{"formula": "KSrTiBiO6", "sg": "F-43m", "xc": "vdW-DF", "m_e* [m₀]": 0.33}
{"formula": "Pb4SSe2Te", "sg": "Pm", "xc": "LDA", "m_e* [m₀]": 0.34}
{"formula": "LuYAl2O6", "sg": "R32", "case": "at 6 GPa", "xc": "r²SCAN", "m_e* [m₀]": 1.08}
{"formula": "BaPbTi2O6", "sg": "Pmm2", "case": "on the lattice of BaPbZr2O6", "xc": "PBEsol+U", "remark": "doubtful", "m_e* [m₀]": 1.02}
{"formula": "Mg3CdZn2S6", "sg": "P3m1", "case": "on the lattice of Mg3CdZn2Se6", "xc": "PBE", "m_e* [m₀]": 0.18}
{"formula": "Hf2Zr2S3Se5", "sg": "P3m1", "case": "+3% biaxial strain in the (0001) plane, other dimensions held", "xc": "LDA", "m_e* [m₀]": 0.53}
{"formula": "SnSi5Ge6", "sg": "Pmm2", "xc": "LDA", "remark": "doubtful: the gap is so narrow that the bands may be inverted", "m_e* [m₀]": 0.25}
{"formula": "portlandite CaH2O2", "case": "+0.75% biaxial strain in the (0001) plane", "xc": "PBE+D3(BJ)", "m_e* [m₀]": 0.48}
{"formula": "Li7VO6", "sg": "R3", "xc": "PBEsol", "remark": "doubtful", "m_e* [m₀]": 2.07}
{"formula": "galena (PbS)", "sg": "Fm-3m", "xc": "GLLB-SC", "m_e* [m₀]": 0.20, "experiment": "electron mass = 0.16 m_e (halite, density-of-states)"}
{"formula": "Pb4NF4Cl", "sg": "Cm", "xc": "LDA", "m_e* [m₀]": 0.68}
{"formula": "Ge9Si", "sg": "R3m", "xc": "PW91", "remark": "doubtful", "m_e* [m₀]": 0.12}
{"formula": "Sn4S5Se3", "sg": "Cm", "xc": "PBE+D3(BJ)", "remark": "doubtful", "m_e* [m₀]": 0.33}
{"formula": "Sn4Se5S3", "sg": "Cm", "case": "+4.5% uniaxial strain along [001], other dimensions held", "xc": "LDA", "remark": "doubtful", "m_e* [m₀]": 0.41}
{"formula": "HfTiSn2O8", "sg": "I-42m", "xc": "mBJ", "m_e* [m₀]": 0.63}
{"formula": "Sb2O2ClBr", "case": "freestanding sheet", "xc": "PBEsol", "m_e* [m₀]": 0.26}
{"formula": "SiGe5N8", "sg": "Pm", "case": "+0.75% biaxial strain in the (010) plane", "xc": "LDA", "m_e* [m₀]": 0.31}
{"formula": "rubidium hexaiodoplatinate", "sg": "Fm-3m", "xc": "PBEsol", "remark": "doubtful: the gap is so narrow that the bands may be inverted", "m_e* [m₀]": 0.29}
{"formula": "Mg4SSeTe2", "sg": "P3m1", "xc": "mBJ", "m_e* [m₀]": 0.30}
{"formula": "NaMgLaMoO6", "sg": "F-43m", "xc": "PBE", "m_e* [m₀]": 1.00}
{"formula": "Al3P2As", "sg": "P3m1", "case": "+1.6% biaxial strain in the (0001) plane", "xc": "PBE", "m_e* [m₀]": 0.34}
{"formula": "W3MoO12", "sg": "R-3", "case": "+2% biaxial strain in the (11-20) plane", "xc": "PBE", "remark": "doubtful", "m_e* [m₀]": 0.24}
{"formula": "InGaS2", "case": "freestanding sheet, -1% biaxial strain in its plane", "xc": "WC", "m_e* [m₀]": 0.22}
{"formula": "Ti3ZrO8", "sg": "P-4m2", "xc": "PBEsol", "remark": "doubtful", "m_e* [m₀]": 0.79}